Simulation summary

Task: estimate the rev-vdW-DF2 result for the CH<sub>2</sub>CCHCCH<sub>2</sub>* → CH<sub>2</sub>CCHCCH* + H* step on the (001) face of Al/Cu-terminated η2-CuAl, indexed with b < c < a (remark: not checked against measurements).
Answer: reaction energy (each species adsorbed separately) 0.55 eV

Task: estimate the RPBE//r2SCAN+rVV10 result for the reaction O-ZrI3* + H2O → O-ZrI2(OH)* + HI (co-reactant's ligand exchange; following O-H* + ZrI4 → O-ZrI3* + HI; the grafted Zr is bonded to one O and one OH of the surface) on α-cristobalite SiO2(101) with 4.9 single silanols per nm² (1.63 nm² cell) (remark: not checked against measurements).
Answer: reaction energy (from the separated reactants to the separated products) -0.07 eV, reaction energy (from the separated reactants to the adsorbed products, before desorption) -0.15 eV and desorption energy of the gaseous product 0.08 eV

Q: What does RPBE//rev-vdW-DF2 give for CHCHCHCHC* → CHCHCHC* + CH* on Pt(111) (remark: not checked against measurements)?
A: The reaction energy (each species adsorbed separately) is -0.15 eV.

Task: estimate the optB88-vdW//rev-vdW-DF2 result for the elementary step HCO* + * → CH* + O* on NiAl(100) with Al termination (remark: not checked against measurements).
Answer: reaction energy (each species adsorbed separately) -1.11 eV

Task: estimate the r2SCAN+rVV10//rev-vdW-DF2 result for Al(CH<sub>3</sub>)<sub>3</sub>Cl_ads + Rh(CO)<sub>2</sub>_ads → Al(CH<sub>3</sub>)<sub>2</sub>Cl_ads + Rh(CH<sub>3</sub>)(CO)<sub>2</sub>_ads over Rh(100) (remark: this method puts whole depositions too far uphill).
Answer: reaction energy (each species adsorbed separately) -1.48 eV

Task: estimate the HSE06-D3(BJ)//r2SCAN+rVV10 with a ωB97M-V cluster correction result for the etch step (*Ge)GeH3 + *Ge-H → *Ge + *Ge + GeH4(g) (GeH4 leaving, with a neighbour's H; once the site has reacted with 2 H2) on Ge(100)-(2×1), with one H on each dimer atom (1.28 nm² cell) (remark: not checked against measurements; may include the relief of strain in an etched pit).
Answer: reaction energy (to the adsorbed products, before desorption) 1.44 eV

Task: estimate the rev-vdW-DF2//r2SCAN+rVV10 result for the reaction N-H* + InMe3 → N-InMe2* + CH4 (first ligand exchange) on θ-TaN(0001) with 1 ML NH on the bulk-continuation N sites (0.89 nm² cell) (remark: not checked against measurements; a structure isn't fully relaxed; its electronic state is in doubt).
Answer: reaction energy (from the separated reactants to the adsorbed products, before desorption) -1.14 eV and desorption energy of the gaseous product 0.16 eV

Q: What does rev-vdW-DF2 give for bond scission in adsorbed SiICH2CHCH2 yielding SiCH2CHCH2* + I* on the Ni/Si termination of NiSi(010) (Miller indices for b < a < c) (remark: not checked against measurements)?
A: The reaction energy (each species adsorbed separately) is -0.05 eV.

Task: estimate the rev-vdW-DF2 result for the reaction SiH2Cl2* → SiHCl2* + H* on Si-terminated IrSi(011) (axes b < a < c) precovered with 4.4 PF3 per nm² (1.57 nm² cell) (remark: not checked against measurements).
Answer: reaction energy (each species adsorbed separately) -0.24 eV

Task: estimate the RPBE//r2SCAN+rVV10 result for the etch step (*Cl)(*O)(*OH)2AlCl2 → the surface without it + AlCl3(g) (AlCl3 leaving; once the site has reacted with 3 HCl) on adsorbate-free amorphous Al<sub>2</sub>O<sub>3</sub> (at the Al that starts bonded to O at 1.87, O at 1.94, O at 1.99, Cl at 2.25, Cl at 2.35 and Cl at 2.43 Å, whose 1.94 Å bond breaks, whose 1.87 Å bond breaks, whose 1.99 Å bond breaks, 1.11 nm² cell) (remark: not checked against measurements; one patch of a glass that a learned potential made).
Answer: reaction energy (to the separated products) 0.99 eV and desorption energy of the gaseous product 1.05 eV

Task: estimate the rev-vdW-DF2 on r2SCAN+rVV10 geometries result for the reaction Zn-O + NH3 → Zn-NH2 + H-O of one molecule with one Zn-O bond in glassy InGaZnO<sub>4</sub> (at one 1.97 Å bond picked for a low transition state, with the attacked Zn bonded to 5 O, and the leaving O to 2 Zn, 1 Ga and 1 In at angles of 91°, 104° and 148° to the bond) (remark: the same calculation in r2SCAN+rVV10 missed its lab check on reaction energies; a learned potential made the glass; other bonds change too; the search is unsure in glasses with a metal; the attacked bond doesn't fully break; includes a lasting rearrangement of the glass).
Answer: reaction energy (from the free gas and the empty glass, negative if favourable) -0.06 eV

Task: estimate the RPBE//r2SCAN+rVV10 result for the etch step (*NH)(*O)SiF2 + HF(g) → (*NH)SiF3 + *OH (HF breaking the Si-O back bond, with a neighbouring group of the surface as the proton's relay; once the site has reacted with 1 HF) on a-Si<sub>2</sub>N<sub>2</sub>O (1.7 NH<sub>2</sub> nm⁻², 3.4 OH nm⁻², 3.4 NH nm⁻²) (at the Si that starts bonded to F at 1.58, F at 1.60, O at 1.62 and N at 1.68 Å, whose 1.62 Å bond breaks, 1.18 nm² cell) (remark: not checked against measurements; its edge-sharing tetrahedra may be unusually reactive; one patch of a glass that a learned potential made; one site of one small amorphous model; the surface is metastable, as it has a lower form).
Answer: reaction energy (from the separated reactants to the product) 0.14 eV

Q: What does optB88-vdW//rev-vdW-DF2 give for the reaction HCHO* → HCO* + H* on Ru(0001) precovered with 2.9 PF3 per nm² (1.02 nm² cell) (remark: not checked against measurements)?
A: The reaction energy (each species adsorbed separately) is -0.26 eV.

Task: estimate the optB88-vdW//rev-vdW-DF2 result for the reaction between the adsorbates Al(N(CH<sub>3</sub>)<sub>2</sub>) and H that leaves one Al adatom and surface-bound HN(CH<sub>3</sub>)<sub>2</sub> on RuAl(110) terminated by aluminum and ruthenium (remark: this method puts whole depositions too far uphill).
Answer: reaction energy (each species adsorbed separately) 0.37 eV

Task: estimate the rev-vdW-DF2 on r2SCAN+rVV10 geometries result for the reaction Y-O + H2 → Y-H + H-O of one molecule with one Y-O bond in amorphous Y2O3 (at one 2.29 Å bond picked for a low transition state, with the attacked Y bonded to 6 O, and the leaving O to 3 Y at angles of 104° and 151° to the bond) (remark: the same calculation in r2SCAN+rVV10 missed its lab check on reaction energies; a learned potential made the glass; other bonds change too; the search is unsure in glasses with a metal; the attacked bond doesn't fully break).
Answer: reaction energy (from the free gas and the empty glass, negative if favourable) 0.12 eV

Task: estimate the RPBE//rev-vdW-DF2 result for the reaction Al(iPr-amd)I* → Al(iPr-amd)* + I* on Al-terminated Ni2Al3(10-11) (iPr-amd: N,N'-diisopropylacetamidinate) (remark: this method puts whole depositions too far uphill).
Answer: reaction energy (each species adsorbed separately) -0.07 eV

Q: What does rev-vdW-DF2 give for decomposition of SiH<sub>3</sub>CH<sub>3</sub>* to CH<sub>3</sub>* + SiH<sub>3</sub>* on t-MoSi<sub>2</sub>(112) with Si termination and a precoverage of 16.9 F/nm² (1.24 nm² cell) (remark: not checked against measurements; the surface itself rearranges; the layer rearranges into a higher form than its reference, and a lower one may exist; the layer has a lower arrangement that the search missed; may include a further rebuilding of the surface)?
A: The reaction energy (each species adsorbed separately) is 1.10 eV.

Q: What does r2SCAN+rVV10//rev-vdW-DF2 give for the reaction Al(CH3)2Cl* → Al(CH3)2* + Cl* on Al/Cu-terminated θ-CuAl2(101) (remark: this method puts whole depositions too far uphill)?
A: The reaction energy (each species adsorbed separately) is 0.08 eV.

Task: estimate the HSE06-D3(BJ)//r2SCAN+rVV10 with a ωB97M-V cluster correction result for the etch step (*Si)Ge(OH)3 + H2O(g) + H2O(g) → *SiH + Ge(OH)4(g) + H2O(g) (H2O breaking the last Ge-Si back bond, with a second H2O as the proton's relay; once the site has reacted with 2 H2O) on (2×1)-reconstructed Si<sub>0.5</sub>Ge<sub>0.5</sub>(100) surface with each dimer atom terminated by one hydrogen atom (at the Ge that starts bonded to O at 1.78, O at 1.79, O at 1.80 and Si at 2.40 Å, whose 2.40 Å bond breaks, 1.22 nm² cell) (remark: not checked against measurements; may include the relief of strain in an etched pit; one random arrangement of the alloy).
Answer: reaction energy (from the separated reactants to the separated products) 0.04 eV, reaction energy (from the separated reactants to the adsorbed products, before desorption) -0.92 eV and desorption energy of both gaseous products 0.96 eV

Task: estimate the rev-vdW-DF2 result for the reaction ZrCl* + H* → Zr* + HCl* on Al-terminated D023-ZrAl3(110) (remark: this method puts whole depositions too far uphill).
Answer: reaction energy (each species adsorbed separately) 2.61 eV

Q: What does r2SCAN+rVV10//rev-vdW-DF2 give for the dissociation of CH<sub>2</sub>CCHC* into CHCCHC* and H* on the Si-terminated HfSi(210) surface (lattice parameters b < c < a) (remark: not checked against measurements)?
A: The reaction energy (each species adsorbed separately) is 0.69 eV.

Q: What does RPBE//rev-vdW-DF2 give for the reaction CC(O)CO* → CC(C)O* + O* on Ir(100) (remark: not checked against measurements)?
A: The reaction energy (each species adsorbed separately) is 0.61 eV.

Q: What does r2SCAN on r2SCAN+rVV10 geometries give for the reaction Si-Si + H2S → Si-SH + H-Si of one molecule with one Si-Si bond in amorphous hydrogenated silicon with 10 at.% hydrogen content (simulated as H<sub>12</sub>Si<sub>108</sub>) (at one 2.29 Å bond picked as typical, with the attacked Si bonded to 1 H and 3 Si, and the leaving Si to 4 Si at angles of 103°, 113° and 123° to the bond) (remark: the same calculation in r2SCAN+rVV10 missed its lab check on reaction energies; a learned potential made the glass; other bonds change too; some cells of the glass have a lower form; the attacked bond doesn't fully break)?
A: The reaction energy (from the free gas and the empty glass, negative if favourable) is 1.66 eV.

Task: estimate the r2SCAN+rVV10//rev-vdW-DF2 result for the dissociation of adsorbed CoCl<sub>2</sub> into adsorbed CoCl and Cl on the H-covered, Si-terminated CoSi<sub>2</sub>(111) surface (10.8 H nm⁻²) (1.12 nm² cell) (remark: this method puts whole depositions too far uphill).
Answer: reaction energy (each species adsorbed separately) -0.34 eV

Q: What does rev-vdW-DF2 on r2SCAN+rVV10 geometries give for the reaction Te-O + HF → Te-F + H-O of one molecule with one Te-O bond in glassy TeO<sub>2</sub> (at one 2.13 Å bond picked for a low transition state, with the attacked Te bonded to 4 O, and the leaving O to 2 Te at an angle of 112° to the bond) (remark: the same calculation in r2SCAN+rVV10 missed its lab check on reaction energies; a learned potential made the glass; the molecule splits at another bond first)?
A: The reaction energy (from the free gas and the empty glass, negative if favourable) is -0.68 eV.

Q: What does RPBE//r2SCAN+rVV10 give for the reaction O-H* + Zr(OtBu)4 → O-Zr(OtBu)3* + tBuOH (first ligand exchange) on hydroxylated ZrO<sub>2</sub>(-111) of the monoclinic phase, with 4.5 bridging OH groups per nm² (1.33 nm² cell) (remark: not checked against measurements)?
A: The reaction energy (from the separated reactants to the separated products) is 2.23 eV, the reaction energy (from the separated reactants to the separated products, at the best site found) is 0.44 eV, the reaction energy (from the separated reactants to the adsorbed products, before desorption) is 2.40 eV and the desorption energy of the gaseous product is -0.18 eV.

Q: What does RPBE//rev-vdW-DF2 give for the reaction HfCp2(NH)* → HfCp(NH)* + (Cp)* on Hf/N-terminated HfN(100) (remark: this method puts whole depositions too far uphill; an adsorbate's ring lies on the surface, and has nearly left its metal)?
A: The reaction energy (each species adsorbed separately) is -0.47 eV.

Task: estimate the r2SCAN+rVV10 result for the reaction Si-O + HF → Si-F + H-O of one molecule with one Si-O bond in glassy CaMgSi<sub>2</sub>O<sub>6</sub> (lowest found in a search over such bonds) (remark: this method missed its lab check on reaction energies; a learned potential made the glass; the search is unsure in glasses with a metal).
Answer: reaction energy (from the free gas and the empty glass, negative if favourable) -1.44 eV

Task: estimate the r2SCAN+rVV10 result for the reaction Si-O + HF → Si-F + H-O of one molecule with one Si-O bond in glassy Na<sub>2</sub>Si<sub>2</sub>O<sub>5</sub> (at one 1.57 Å bond picked for a low transition state, with the attacked Si bonded to 4 O, and the leaving O to 1 Si and 3 Na at angles of 94°, 99° and 127° to the bond) (remark: this method missed its lab check on reaction energies; a learned potential made the glass; other bonds change too; the search is unsure in glasses with a metal; the attacked bond doesn't fully break).
Answer: reaction energy (from the free gas and the empty glass, negative if favourable) -1.19 eV

Task: estimate the rev-vdW-DF2 result for *CH<sub>3</sub>OH → *CH<sub>2</sub>OH + *H on CO*-precovered Mo(321), 9.0 CO* nm⁻² (1.11 nm² cell) (remark: not checked against measurements; the layer rearranges into a higher form than its reference, and a lower one may exist; the layer has a lower arrangement that the search missed; the search may have missed a lower arrangement of the layer).
Answer: reaction energy (each species adsorbed separately) 0.21 eV

Task: estimate the r2SCAN+rVV10//rev-vdW-DF2 result for the decomposition SiCl<sub>2</sub>SiCl<sub>3</sub>* → SiCl<sub>3</sub>* + SiCl<sub>2</sub>* on Si/Ti-terminated C54-structured TiSi<sub>2</sub>(131) (axes a < b < c) (remark: not checked against measurements).
Answer: reaction energy (each species adsorbed separately) -1.66 eV

Q: What does rev-vdW-DF2 give for the reaction CH3* → CH2* + H* on Al-terminated γ-TiAl(110) precovered with 10.2 CH3 per nm² (1.37 nm² cell) (remark: not checked against measurements; the surface itself rearranges; the layer rearranges into a lower form than its reference; the layer has a lower arrangement that the search missed; may include a further rebuilding of the surface)?
A: The reaction energy (each species adsorbed separately) is -1.06 eV.